First-principles data

hydroxylated (101) surface of α-cristobalite SiO2, 4.9 OH nm⁻², all single silanols, reaction O-Hf(OiPr)3* + H2O → O-Hf(OH)(OiPr)2* + iPrOH (co-reactant's ligand exchange; following O-H* + Hf(OiPr)4 → O-Hf(OiPr)3* + iPrOH; the grafted Hf is bonded to one O and one OH of the surface), 1.63 nm² supercell by rev-vdW-DF2//r2SCAN+rVV10 (remark: not checked against measurements; the reference surface relaxed to a lower form) => adsorption energy before reaction (negative if bound) -0.77 eV, reaction energy (from the separated reactants to the separated products) 0.16 eV, reaction energy (from the separated reactants to the adsorbed products, before desorption) -0.60 eV, desorption energy of the gaseous product 0.76 eV
mono-H-terminated Si(100)-(2×1) (one H bonded to each dimer atom), etch step (*Si)2SiF2 + HCl(g) → (*Si)SiClF2 + *SiH (HCl breaking the Si-Si back bond; once the site has reacted with 1 HF), 1.18 nm² supercell by rev-vdW-DF2//r2SCAN+rVV10 (remark: not checked against measurements) => adsorption energy before reaction (negative if bound) -0.20 eV, reaction energy (from the separated reactants to the product) -0.63 eV